Q: What does DFT (r2SCAN) give for YLiTi2O6 in Pmn21?
A: The volume is 10.8 Å³/atom.

Q: What does AM05 give for GeBi2Se2Te2 in I-4m2 (remark: doubtful: it includes the strain energy of another functional's geometry)?
A: The energy of formation is -0.10 eV/atom.

Q: What does SevenNet-l3i5 (machine-learned potential) give for TiGe in F-43m?
A: The volume is 25.8 Å³/atom.

Task: estimate the DFT-PBEsol result for HgZnSeTe in R3m (uniaxial strain ε = +2% along [11-20]) (remark: doubtful: it includes the strain energy of another functional's geometry).
Answer: energy relative to the unstrained cell 5.293 meV/atom